1. B2 Ta3 (P4/mbm), Ir_Ta defect (6-fold site), on 1 of 18 sublattice sites: HSE06 energy of substitution 1.9 eV
2. Ir1 Mg1 P1 (Pnma), Zn_Mg defect, on 1 of 8 sublattice sites: HSE06 density of states within about 0.4 eV of the Fermi energy 0.175 states/eV per atom
3. metallic rhodium, thin (0001)-oriented layer, ~13 Å thick: PBEsol cell parameter a 2.676 Å, avg. NN distance rNN 2.650 Å, geometric thickness (center to center of the outermost atoms) 10.83 Å
4. Ge1 Zr3 (P1), V_Zr^{0} defect (4-fold site), supercell of 32 atoms, under zirconium-rich conditions: AM05 (remark: doubtful: it includes the strain energy of another functional's geometry) energy of formation 3.3 eV
5. ordered Cd0.4Zn0.6S0.2Se0.8 (R3m), Ga_Cd defect (next to 3 S and 1 Se), on 1 of 8 sublattice sites: r2SCAN cell parameter a 4.092 Å, c-axis length 50.39 Å, average distance from the dopant site to its 4 nearest neighbors 2.429 Å, relative change in volume per atom -0.228 %
6. Al4 Ga1 Pt1(110) surface (I4_1/amd), 4.2 Å thick: r2SCAN+SOC density of states within about 0.2 eV of the Fermi energy 0.362 states/eV per atom
7. As6 Rh7 Yb4 (Im-3m), V_As^{0} defect, 34-atom supercell, elemental reference states: PBEsol (remark: doubtful) energy of formation 2.5 eV
8. FePt6Cu (Fm-3m), neutral Fe vacancy, 32-atom cell, from the pure elements: SevenNet-l3i5 (machine-learned potential) (remark: not the ground state) energy of formation 1.6 eV
9. HfZr2Pd (P4/mmm), Cu substituting for Pd, 1 in 8: PBEsol energy of substitution 1.1 eV
10. TaW5 (C2/m), (100) surface, 19.0 Å film: HSE06 calculated band gap 0.0 eV
11. Ge2 Si3 Sn1 (Cm): sX-LDA calculated band gap 0.4 eV
12. Ba3 Sn2(100) surface (P4_32_12), 9.8 Å thick: r2SCAN avg. NN distance rNN 3.298 Å, slab thickness d between the centres of the outermost atoms 9.178 Å, closest atom–atom distance 2.956 Å
13. GdCo3Ga2 (P6/mmm), neutral Ga vacancy, 36-atom cell: PBEsol+DMFT largest lasting magnetic moment of any d shell in the paramagnetic regime 0.675 μB, maximum instantaneous local moment of a d shell 1.548 μB
14. Ag1 Al1 Cd2 O4(100) surface (I-42m), 5.1 Å thick: HSE06 ionisation energy 7.0 eV
15. As2 Mn1 Sc6, thin (10-10)-oriented layer, thickness ≈ 12 Å, indices referred to the ordered cell, La substituted for the outermost Sc: PBEsol density of states within about 0.2 eV of the Fermi energy 0.819 states/eV per atom, degree of spin polarisation around EF 8.19 %, maximum local spin moment 0.075 μB
16. ordered Sr0.75Ca0.25Au2Al (Imm2): LDA density of states within about 0.4 eV of the Fermi energy 0.443 states/eV per atom
17. vanadium sesquisulfide (P-1), Cl_S defect (site 2 of 3), on 1 of 18 sublattice sites: PBEsol+DMFT largest lasting magnetic moment of any d shell in the paramagnetic regime 2.148 μB, maximum instantaneous local moment of a d shell 2.533 μB
18. Ga1 Mn2 V1(110) surface (Fm-3m), 6.1 Å thick: PBEsol (remark: doubtful) density of states within about 0.2 eV of the Fermi energy 0.905 states/eV per atom, degree of spin polarisation around EF -25.53 %, maximum local spin moment 2.453 μB
19. WMo3SSe7 (P3m1), neutral Se vacancy (site 2 of 7), 36-atom cell, from the pure elements: r2SCAN+rVV10 energy of formation 3.2 eV
20. Ac1 Br2 I1 (Cmcm), V_Br^{0} defect, 24-atom supercell, elemental reference states: rVV10 energy of formation 4.0 eV
21. Co8 Mn4 Ta3 V1 (Pm-3m): r2SCAN density of states within about 0.4 eV of the Fermi energy 0.460 states/eV per atom, degree of spin polarisation around EF 74.51 %, maximum local spin moment 3.640 μB, ΔE_mix vs. Fm-3m TaMnCo2 and Fm-3m VMnCo2 3.601 meV atom⁻¹
22. Be2 Mg1 Se3(010) surface (Cc), 11.5 Å thick: PET-MAD-S 1.6 (machine-learned potential) E_surf 0.5 J/m2
23. Co5 Ga2 Mn1(100) surface (I4/mmm), 4.0 Å thick: PBEsol E_surf 2.0 J/m2
24. CsRbAuP (Ama2), neutral He interstitial, 32-atom cell, from the pure elements: MS1 (remark: doubtful: it includes the strain energy of another functional's geometry) energy of formation 0.5 eV
25. Al4 Cu5 Ni1 (Cm), V_Cu^{0} defect (next to 6 Al, 4 Cu and 2 Ni), 30-atom supercell, elemental reference states: HSE06 (remark: doubtful: it includes the strain energy of another functional's geometry) energy of formation 0.9 eV
26. HNiOCl (R3m), (010) surface, 8.1 Å film: r2SCAN net magnetization 0.5 μB/atom
27. Co3 Fe1 Ga2 (P4/mmm): PBEsol cell parameter a 2.840 Å, c-axis length 8.435 Å, theoretical density 9.082 g/cc, avg. NN distance rNN 2.442 Å, mean interatomic distance between iron and its 8 nearest neighbouring atoms 2.417 Å
28. ordered Mo0.875W0.125N (C2/m): r2SCAN ΔHf -0.5 eV atom⁻¹
29. SrH12O6Cl2 (P321), Te substituting for Cl, 1 in 4: r2SCAN+D3(BJ) calculated maximum bandgap in the neighbourhood of the Fermi energy 2.832 eV, calculated occupied-unoccupied gap 1.029 eV
30. Co1 Cu1 Sn4(11-20) surface (R-3m), 6.6 Å thick: SOGGA workfunction 4.4 eV
31. Mg1 Pb2 S2 Se1 (P3m1), V_S^{0} defect (next to 3 Mg and 3 Pb), supercell size: 24 atoms: r2SCAN+rVV10 calculated occupied-unoccupied gap 0.371 eV
32. O6 Ta1 Ti2(11-20) surface (P-31m), 5.0 Å thick: HSE12s calculated band gap 1.6 eV